We ran DFT (r2SCAN) on Hf3RhFe2Al3 in P-62m, No. 189 and found that its mean atomic volume is 15.8 Å³/atom.